DFT results

O-deficient, Ba-doped monoclinic HfO2 (P21/c), 3.12% of cation sites holding Ba and 1.56% of O sites empty for charge neutrality, epitaxial constraint: polar phase (111), biaxial strain +2%, orientation of lowest energy for this phase, 1 SQS, Hf31BaO63; r2SCAN+rVV10; cell volume per cation: 33.46 Å³; average in-plane stress (positive = tensile, negative = compressive): -2.5 GPa
Pca21-phase HfO2 doped with 6.25% La and 6.25% Gd (cation-site basis) and containing 3.12% compensating O vacancies (O-site basis), zero stress, one Hf28La2Gd2O62 SQS supercell, best unconstrained minimum-energy path found for switching 32 f.u.; r2SCAN+rVV10 (remark: 4f levels left out); volume per cation at the transition state: 34.15 Å³; theoretical band gap Eg (at the transition state): 4.4 eV
monoclinic (P21/c) Hf0.5Zr0.5O2 with Sc on 6.25% of the cation sites and compensating vacancies on 1.56% of the O sites, clamped to the polar phase's (111) plane at 0% biaxial strain, in its own lowest orientation, one quasi-random Hf15Zr15Sc2O63 cell; r2SCAN+rVV10 (remark: the monoclinic phase is strongly distorted); cell volume per cation: 35.16 Å³; average in-plane stress (positive = tensile, negative = compressive): 3.2 GPa
polar Pca2₁ ZrO2 with cation-site fractions of 6.25% Y and 6.25% Ta, (001) film, εxx = εyy = -2%, single SQS cell (Zr28Y2Ta2O64); r2SCAN+rVV10; cell volume per cation: 33.12 Å³; average polar anion displacement relative to the fluorite structure: 0.302 angstrom; average in-plane stress (positive = tensile, negative = compressive): -9.6 GPa
wurtzite-type GaN with boron substituted on 8.33% of the cation sites, (0001) film, εxx = εyy = +3%, single SQS cell (Ga44B4N48); r2SCAN+rVV10; cell volume per cation: 22.52 Å³; c/a axial ratio: 1.559; average internal parameter u: 0.3832; average in-plane stress (positive = tensile, negative = compressive): 12.5 GPa
wurtzite-type Al0.75Sc0.25N containing Ti at 12.5% of cation sites and charge-balancing cation vacancies at 4.17% of cation sites, no applied stress, one SQS realization with cell contents Al28Sc12Ti6N48; r2SCAN+rVV10; cell volume per cation: 22.51 Å³; c/a axial ratio: 1.448; average internal parameter u: 0.4192
La/Al co-doped Hf0.5Zr0.5O2 (6.25/6.25 cat.%, antipolar o-phase, Pbca) with 3.12% of its O sites vacant for charge balance, no applied stress, one SQS realization with cell contents Hf14Zr14La2Al2O62; r2SCAN+rVV10; cell volume per cation: 33.54 Å³
polar Pca2₁ phase of Hf0.5Zr0.5O2 with 9.38 cat.% Ge, stress-free, single Zr15Hf14Ge3O64 special quasirandom structure, collective polarization reversal through the Pbcm intermediate with oxygen crossing the cation planes; r2SCAN+rVV10; volume per cation at the transition state: 32.23 Å³; theoretical band gap Eg (at the transition state): 3.9 eV